Ta4CoNi (space group I422) by r2SCAN → mass density 15.15 g cm⁻³, decomposition energy (negative if stable) -3 meV/atom, E_coh 7.09 eV per atom, D(EF) 0.96 per eV per atom
HfZr2N (space group C222_1) by r2SCAN → rigidity modulus 73 GPa, Young's modulus E 187 GPa